Computed values

Au2SiSe3 (Cmc21) / PBEsol / lowest q = 0 optical phonon frequency ν_opt (minus sign if imaginary): 29.39 cm⁻¹
C15 YCo₂ / r²SCAN / lowest q = 0 optical phonon frequency ν_opt (minus sign if imaginary): 124.4 cm⁻¹
Ti₂Pt₃Ni₃ (Pmmm) / PET-OMat-S (machine-learned potential) / lowest q = 0 optical phonon frequency ν_opt (minus sign if imaginary): 96.50 cm⁻¹
ordered TiTa₁.₅Nb₁.₅ (Immm) / SevenNet-0 (machine-learned potential) / lowest q = 0 optical phonon frequency ν_opt (minus sign if imaginary): 41.51 cm⁻¹
InAl₂P₂As (P3m1) / GFN1-xTB (tight binding) / lowest q = 0 optical phonon frequency ν_opt (minus sign if imaginary): 20.94 cm⁻¹
LuIrAl (P-62m), -2.4% biaxial strain in the (0001) plane / r²SCAN / lowest q = 0 optical phonon frequency ν_opt (minus sign if imaginary): 74.70 cm⁻¹
ScVSb (I4/mmm) / PET-MAD-S 1.6 (machine-learned potential) / lowest q = 0 optical phonon frequency ν_opt (minus sign if imaginary): 36.76 cm⁻¹
MgTa₂B₆ (P6/mmm) / PET-OMat-S (machine-learned potential) / lowest q = 0 optical phonon frequency ν_opt (minus sign if imaginary): 172.2 cm⁻¹
ordered Sn₀.₂₅Si₀.₇₅O₂ (C2) / MACE-MPA-0 (machine-learned potential) / lowest q = 0 optical phonon frequency ν_opt (minus sign if imaginary): 56.17 cm⁻¹
UPdSb₂ (P4/nmm) / PBEsol (remark: not the ground state) / lowest q = 0 optical phonon frequency ν_opt (minus sign if imaginary): 47.55 cm⁻¹
Sr3Ga3Ge2NbO14 (P321) / MACE-MPA-0 (machine-learned potential) / lowest q = 0 optical phonon frequency ν_opt (minus sign if imaginary): 53.58 cm⁻¹
Y₈Au (P-62m) / SevenNet-l3i5 (machine-learned potential) / lowest q = 0 optical phonon frequency ν_opt (minus sign if imaginary): 46.35 cm⁻¹
Ba₆InBiSb (P-6) / SevenNet-0 (machine-learned potential) / lowest q = 0 optical phonon frequency ν_opt (minus sign if imaginary): 29.07 cm⁻¹
ZnTl3AsSe4 (P1) / PET-MAD-S 1.6+D3(BJ) (machine-learned potential) / lowest q = 0 optical phonon frequency ν_opt (minus sign if imaginary): 41.93 cm⁻¹
Pd₇Au₂ (P-31m) / PBEsol / lowest q = 0 optical phonon frequency ν_opt (minus sign if imaginary): 75.01 cm⁻¹
CrCu₅ (Cmmm) / MACE-MPA-0 (machine-learned potential) / lowest q = 0 optical phonon frequency ν_opt (minus sign if imaginary): 137.7 cm⁻¹
Fe₅Co₂Ni₅ (C2/m) / MACE-MPA-0 (machine-learned potential) / lowest q = 0 optical phonon frequency ν_opt (minus sign if imaginary): 129.6 cm⁻¹
ordered InSe₀.₅S₀.₅ (P2₁/m) / rev-vdW-DF2 / lowest q = 0 optical phonon frequency ν_opt (minus sign if imaginary): 38.68 cm⁻¹
Ca₅Pt₂Sn (I4/mcm) / PBEsol / lowest q = 0 optical phonon frequency ν_opt (minus sign if imaginary): 58.91 cm⁻¹
ordered SrAuP₀.₅As₀.₅ (P-6m2) / PBEsol+D3 / lowest q = 0 optical phonon frequency ν_opt (minus sign if imaginary): 44.78 cm⁻¹
MgHg₂Te₃ (Imm2) / r²SCAN / lowest q = 0 optical phonon frequency ν_opt (minus sign if imaginary): 22.18 cm⁻¹
Ba₃Mn₂O₃S₄ (P6₃) / CHGNet 0.3.0 (machine-learned potential) / lowest q = 0 optical phonon frequency ν_opt (minus sign if imaginary): 41.03 cm⁻¹
Sc2Rh4ZnPb (R-3m) / PBEsol / lowest q = 0 optical phonon frequency ν_opt (minus sign if imaginary): 99.15 cm⁻¹
RbMgAgTe₂ (I-4m2) / r²SCAN / lowest q = 0 optical phonon frequency ν_opt (minus sign if imaginary): 44.17 cm⁻¹